## Si adatom on Si-terminated W5Si3-type W5Si3(101), surface atoms repositioned to the most stable arrangement identified in the cell of the ideal termination
DFT-PBEsol results
remark: the same calculation in r2SCAN missed its lab check on pure metals' adatoms; a lower path may exist; a lower form of the defect may exist
migration barrier (across [-1-11]): 1.27 eV
activation energy of diffusion, formation plus migration (across [-1-11], stoichiometric crystal at 300 °C): 1.56 eV

## amorphous In-Ga-O with In:Ga = 1:2, In atom (with a share of the trapped electrons; neighbours O at 2.11, 2.14 and 2.20 Å; nearest metal Ga at 2.69 Å; 3.51 Å from the defect) at interstitial H (charge -1; as a hydroxyl; nearest metals Ga at 2.5 Å, In at 2.6 Å, Ga at 2.6 Å, In at 2.8 Å and Ga at 2.9 Å)
LAK on r2SCAN geometries results
remark: such values missed their lab check, which had only other elements; a learned potential made the glass; metals trap two of the electrons, and in HSE06 such forms are almost never as stable as charge +1; includes a lasting rearrangement of the glass
quadrupole coupling C_Q of ¹¹⁵In: -343 MHz
field-gradient asymmetry η: 0.40

## Ni in Fm-3m, diffusion of interstitial He, spin-polarized, FM order
PBEsol on rescaled RPBE geometries results
remark: not checked against measurements
migration barrier for diffusion in three dimensions (without zero-point energy): 0.12 eV
migration barrier for diffusion in three dimensions (with zero-point energy from RPBE): 0.11 eV

## the gas-phase ion-pair formation e⁻ + CoF2Cl → CoF2⁺ + Cl⁻ + e⁻
PBE0-D3(BJ)//ωB97X-D3(BJ) results
remark: not checked against measurements
thermochemical threshold energy at 0 K: 9.57 eV